DFT results

Formula	Space group	Case	Theory	Remark	Result
ordered W0.2Mo0.8(010) surface	Fmmm, no. 69	6.7 Å film	GGA-PBEsol	-	near-Fermi-level density of states (DOS, window half-width ≈ 0.2 eV) 0.912 states/eV per atom
AgF2	P21/c, no. 14	atomically thin sheet, 2 layers	LDA	-	near-Fermi-level density of states (DOS, window half-width ≈ 0.2 eV) 0.633 states/eV per atom
Ga(010) surface	Cmce, no. 64	7.7 Å film	PBE+rVV10L	doubtful	near-Fermi-level density of states (DOS, window half-width ≈ 0.2 eV) 0.441 states/eV per atom
Na2Au	I4/mcm	(100) surface, 7.4 Å film	GGA-PBE	doubtful	near-Fermi-level density of states (DOS, window half-width ≈ 0.2 eV) 0.362 states/eV per atom
AlPdScZn(110) surface	F-43m, no. 216	11.3 Å film	GGA-PBEsol	-	near-Fermi-level density of states (DOS, window half-width ≈ 0.2 eV) 0.531 states/eV per atom
CHfN2Ti2(110) surface	I4/mmm, no. 139	4.4 Å film	GGA-PBEsol	-	near-Fermi-level density of states (DOS, window half-width ≈ 0.2 eV) 0.459 states/eV per atom
Si2TiW	P-6m2, no. 187	-	GGA-PBE	-	near-Fermi-level density of states (DOS, window half-width ≈ 0.2 eV) 0.436 states/eV per atom; average v_F 4.433 10⁵ m/s; shear modulus (VRH average) 82.27 GPa; Hill Young's modulus E_H 212.5 GPa; elastic stiffness constant C11 222.4 GPa; elastic stiffness constant C12 110.3 GPa
Al5Cd(001) surface	P2/m, no. 10	14.4 Å film	LDA	-	near-Fermi-level density of states (DOS, window half-width ≈ 0.2 eV) 0.412 states/eV per atom
C2HfTa(110) surface	P4/mmm, no. 123	9.0 Å film	optB88-vdW	-	near-Fermi-level density of states (DOS, window half-width ≈ 0.2 eV) 0.214 states/eV per atom
1T-TiTe2	P-3m1	sheet, 3 layers	PBE+D3(BJ)	-	near-Fermi-level density of states (DOS, window half-width ≈ 0.2 eV) 0.478 states/eV per atom
CoNiSi4	-	(11-20)-oriented film, about 9 Å thick ({110} on the underlying cubic axes), with Pt for the outermost Co	GGA-PBEsol	-	near-Fermi-level density of states (DOS, window half-width ≈ 0.2 eV) 0.278 states/eV per atom
AsInLaZn2(100) surface	P4/nmm, no. 129	4.7 Å film	GGA-PBE	-	near-Fermi-level density of states (DOS, window half-width ≈ 0.2 eV) 0.521 states/eV per atom
AgAu2	Immm, no. 71	-	GGA-PBE	-	near-Fermi-level density of states (DOS, window half-width ≈ 0.2 eV) 0.258 states/eV per atom; average v_F 12.25 10⁵ m/s
ordered Zr0.5Ti0.5N(11-20) surface	P-6m2, no. 187	4.6 Å film	PW91	-	near-Fermi-level density of states (DOS, window half-width ≈ 0.2 eV) 0.673 states/eV per atom
rocksalt BiLu(001) surface	-	15.3 Å film	r²SCAN	-	near-Fermi-level density of states (DOS, window half-width ≈ 0.2 eV) 0.105 states/eV per atom
bcc W(110) surface	-	8.9 Å film	GGA-PBEsol	-	near-Fermi-level density of states (DOS, window half-width ≈ 0.2 eV) 0.713 states/eV per atom
BaPtSi	-	(001)-oriented film, about 10 Å thick (on the ordered crystal's own axes)	LDA	-	near-Fermi-level density of states (DOS, window half-width ≈ 0.2 eV) 0.523 states/eV per atom
Ge2NiPt(110) surface	Pmc21, no. 26	12.4 Å film	GGA-PBEsol	-	near-Fermi-level density of states (DOS, window half-width ≈ 0.2 eV) 0.336 states/eV per atom
Co2PdNi	R-3m	(11-20) surface, 3.8 Å film	GGA-PBEsol	-	near-Fermi-level density of states (DOS, window half-width ≈ 0.2 eV) 1.453 states/eV per atom; degree of spin polarisation around E_F -69.59 %; maximum spin magnetic moment on a single atom 1.918 μ_B
CsMnP(100) surface	P4/nmm, no. 129	3.8 Å film	GGA-PBEsol	-	near-Fermi-level density of states (DOS, window half-width ≈ 0.2 eV) 0.673 states/eV per atom; degree of spin polarisation around E_F -52.59 %; maximum spin magnetic moment on a single atom 2.582 μ_B
CGeSi4	P3m1, no. 156	-	MS2	-	near-Fermi-level density of states (DOS, window half-width ≈ 0.2 eV) 0.082 states/eV per atom
hcp Re	P63/mmc	(11-20) surface, 11.0 Å film	r²SCAN	-	near-Fermi-level density of states (DOS, window half-width ≈ 0.2 eV) 0.764 states/eV per atom
CNb	-	(001)-oriented film, about 11 Å thick	WC	-	near-Fermi-level density of states (DOS, window half-width ≈ 0.2 eV) 0.373 states/eV per atom
CuSn4(010) surface	Ccce, no. 68	12.1 Å film	PBE+D3(BJ)	-	near-Fermi-level density of states (DOS, window half-width ≈ 0.2 eV) 0.441 states/eV per atom